The reaction O-Si(SiCl3)Cl2* + NH3 → O-SiCl2(NH2)* + SiHCl3 (co-reactant's ligand exchange; following O-H* + Si2Cl6 → O-Si(SiCl3)Cl2* + HCl; the grafted Si is bonded to one O of the surface; SiCl3 = trichlorosilyl) on (101)-oriented alpha-cristobalite SiO2 with a silanol number of 4.9 OH/nm2 (all single silanols) (calculated in a cell of 1.63 square nanometers) was studied in transition-state theory on rev-vdW-DF2//r2SCAN+rVV10 (remark: r2SCAN+rVV10 missed its lab check on barriers), where its lg(r/s⁻¹) per vacant site for reaction from the gas phase at 100 °C and 1 Torr equals -5.4, its lg(r/s⁻¹) per vacant site for reaction from the gas phase at 200 °C and 1 Torr equals -4.0, its lg(r/s⁻¹) per vacant site for reaction from the gas phase at 300 °C and 1 Torr equals -3.1, its lg(r/s⁻¹) per vacant site for reaction from the gas phase at 400 °C and 1 Torr equals -2.5, its log10 k for the surface reaction of the adsorbed reactant (k in s⁻¹, 100 °C) equals -0.9 and its log10 k for the surface reaction of the adsorbed reactant (k in s⁻¹, 200 °C) equals 2.0.
The reaction SiF4(g) → SiF3* + F* (dissociative adsorption; SiF3 goes to the Ge rest atom and F to the Ge adatom) at an adatom and the nearest rest atom (bare Ge and bare Ge) on clean adatom-covered Ge(111)-(2×2) surface (cell cross-section 1.66 nm² parallel to the surface) was studied in transition-state theory on RPBE//r2SCAN+rVV10 (remark: r2SCAN+rVV10 missed its lab check on barriers; a higher saddle may lie on the way), where its log rate (base 10, s⁻¹ per free site) with the gas at 1 Torr as the initial state, at 300 °C equals -8.1, its log rate (base 10, s⁻¹ per free site) with the gas at 1 Torr as the initial state, at 400 °C equals -6.6 and its log rate (base 10, s⁻¹ per free site) with the gas at 1 Torr as the initial state, at 500 °C equals -5.4.